Computed values

1. Sn3Ge3Si4 (space group Imm2): PBEsol D(E) averaged from about 0.2 eV below to about 0.2 eV above E_F 0.069 states/eV per atom
2. VTaS2Se2 (space group No. 156): LDA D(E) averaged from about 0.2 eV below to about 0.2 eV above E_F 0.747 states/eV per atom, spin polarization near E_F -17.41 %, largest single-site spin moment (m_max) 0.656 μB
3. MgCu2-type Pd2Ba, ε_biax = +2.4% in the (001) plane: r²SCAN (remark: doubtful) D(E) averaged from about 0.2 eV below to about 0.2 eV above E_F 0.174 states/eV per atom
4. Cu2NiAg (space group F-43m): PBE D(E) averaged from about 0.2 eV below to about 0.2 eV above E_F 0.463 states/eV per atom, Fermi-surface average of v_F 5.720 10⁵ m/s
5. Al4Pt3 (space group No. 12): LAK D(E) averaged from about 0.2 eV below to about 0.2 eV above E_F 0.352 states/eV per atom
6. FeCo4Ni (space group P3m1): PBEsol D(E) averaged from about 0.2 eV below to about 0.2 eV above E_F 0.920 states/eV per atom, spin polarization near E_F -53.58 %, largest single-site spin moment (m_max) 2.257 μB
7. RuCdP2 (space group No. 160): rSCAN (remark: doubtful: the average over energy may be far from the value at the Fermi level itself, and can even change the other way) D(E) averaged from about 0.2 eV below to about 0.2 eV above E_F 0.781 states/eV per atom
8. PbSiGe2 (space group No. 115), using the SnSiGe2 cell parameters: revPBE (remark: doubtful) D(E) averaged from about 0.2 eV below to about 0.2 eV above E_F 0.066 states/eV per atom
9. Pd3Ga2AlI2 (space group I-4m2): PBE+D3(BJ) D(E) averaged from about 0.2 eV below to about 0.2 eV above E_F 0.297 states/eV per atom
10. PtPdSi (space group F-43m): PBEsol D(E) averaged from about 0.2 eV below to about 0.2 eV above E_F 0.551 states/eV per atom, Fermi-surface average of v_F 7.704 10⁵ m/s
11. rock-salt silicon carbide: PBEsol D(E) averaged from about 0.2 eV below to about 0.2 eV above E_F 0.136 states/eV per atom, structural energy difference relative to the R3m form 654.9 meV per atom
12. TlLa3 (space group No. 221), ε_biax = +1.2% in the (001) plane: r²SCAN D(E) averaged from about 0.2 eV below to about 0.2 eV above E_F 1.319 states/eV per atom, Fermi-surface average of v_F 2.854 10⁵ m/s, elastic strain energy 1.076 meV per atom, mean in-plane stress σ_∥ (positive = tensile) 0.565 GPa
13. CoAg2GeO4 (space group No. 164), ε_biax = -1% in the (10-10) plane: PBE+D3(BJ) D(E) averaged from about 0.2 eV below to about 0.2 eV above E_F 0.297 states/eV per atom, elastic strain energy 1.556 meV per atom, mean in-plane stress σ_∥ (positive = tensile) -1.752 GPa
14. RuZrPb2O6 (space group No. 123): r²SCAN+rVV10 D(E) averaged from about 0.2 eV below to about 0.2 eV above E_F 0.233 states/eV per atom, spin polarization near E_F -87.39 %, largest single-site spin moment (m_max) 1.550 μB
15. Mo2NbTa2C5 (space group No. 139), ε_biax = -1% in the (001) plane: PBE D(E) averaged from about 0.2 eV below to about 0.2 eV above E_F 0.379 states/eV per atom, elastic strain energy 5.740 meV per atom, mean in-plane stress σ_∥ (positive = tensile) -8.484 GPa
16. MoNb2TiN4 (space group No. 156), ε_biax = -0.5% in the (11-20) plane: PBEsol D(E) averaged from about 0.2 eV below to about 0.2 eV above E_F 0.382 states/eV per atom, elastic strain energy 1.042 meV per atom, mean in-plane stress σ_∥ (positive = tensile) -3.327 GPa
17. Cu (copper) (space group No. 225), P = 3 GPa: WC D(E) averaged from about 0.2 eV below to about 0.2 eV above E_F 0.295 states/eV per atom, Fermi-surface average of v_F 10.94 10⁵ m/s
18. Al6WNb (space group No. 123), P = 8 GPa: rev-vdW-DF2 D(E) averaged from about 0.2 eV below to about 0.2 eV above E_F 0.418 states/eV per atom
19. In2Cu3Ag3 (space group No. 25), under uniaxial strain of -2% in the [100] direction: PBEsol D(E) averaged from about 0.2 eV below to about 0.2 eV above E_F 0.298 states/eV per atom, elastic strain energy 1.538 meV per atom, stress along the uniaxial loading direction (positive for tension) -1.372 GPa
20. FeRuY2Si2 (space group No. 115): LDA (VWN) D(E) averaged from about 0.2 eV below to about 0.2 eV above E_F 0.841 states/eV per atom
21. K2WCl6 (potassium hexachlorotungstate(IV)) (space group No. 225): WC D(E) averaged from about 0.2 eV below to about 0.2 eV above E_F 1.038 states/eV per atom
22. OsTiP (space group No. 189), ε_biax = -1% in the (10-10) plane: rSCAN (remark: doubtful: the average over energy may be far from the value at the Fermi level itself, and can even change the other way) D(E) averaged from about 0.2 eV below to about 0.2 eV above E_F 0.658 states/eV per atom
23. TiZrHfN3 (space group No. 156), ε_biax = -1.5% in the (0001) plane: PBEsol (remark: doubtful: the k-mesh, or the interpolation on it, may be too coarse) D(E) averaged from about 0.2 eV below to about 0.2 eV above E_F 0.333 states/eV per atom
24. RuCoGeSi (space group No. 99), ε_biax = -2% in the (110) plane: PBEsol D(E) averaged from about 0.2 eV below to about 0.2 eV above E_F 0.715 states/eV per atom, Fermi-surface average of v_F 2.340 10⁵ m/s, elastic strain energy 14.99 meV per atom, mean in-plane stress σ_∥ (positive = tensile) -9.682 GPa
25. ordered W0.5Mo0.5N (space group No. 156): revTPSS D(E) averaged from about 0.2 eV below to about 0.2 eV above E_F 0.338 states/eV per atom
26. C15 Ir2Y, ε_biax = -1.5% in the (001) plane: LDA (VWN) D(E) averaged from about 0.2 eV below to about 0.2 eV above E_F 0.596 states/eV per atom
27. Pt3Zn3Si2 (space group No. 47), P = 8 GPa: PBEsol (remark: doubtful: the k-mesh, or the interpolation on it, may be too coarse) D(E) averaged from about 0.2 eV below to about 0.2 eV above E_F 0.275 states/eV per atom
28. NbSSe (space group R3m): PBE+D3(BJ) D(E) averaged from about 0.2 eV below to about 0.2 eV above E_F 0.885 states/eV per atom, Fermi-surface average of v_F 2.319 10⁵ m/s
29. Ru2TiTa (space group No. 123), [110]–[001] shear strain: +1.5%: r²SCAN (remark: doubtful) D(E) averaged from about 0.2 eV below to about 0.2 eV above E_F 0.792 states/eV per atom
30. Al4Ni2W3 (space group No. 21): LDA D(E) averaged from about 0.2 eV below to about 0.2 eV above E_F 0.707 states/eV per atom
31. VTaS5 (space group No. 107), P = 1 GPa: PBEsol D(E) averaged from about 0.2 eV below to about 0.2 eV above E_F 0.568 states/eV per atom
32. Ga2WB2 (space group No. 44), ε_biax = -1.6% in the (100) plane: PBE (remark: doubtful) D(E) averaged from about 0.2 eV below to about 0.2 eV above E_F 0.061 states/eV per atom, elastic strain energy 7.329 meV per atom